Computed values

nickel adatom on tungsten (110)
functional: r2SCAN+rVV10
nearest-neighbour distance to W at the preferred adsorption site: 2.39 Å
height h at the preferred adsorption site, above the top atom of the clean surface: 1.76 Å
Bader charge at the most stable site: -0.38 e
magnitude of the adatom's Hirshfeld magnetic moment (spin only) at the lowest-energy site: 0.20 Bohr magnetons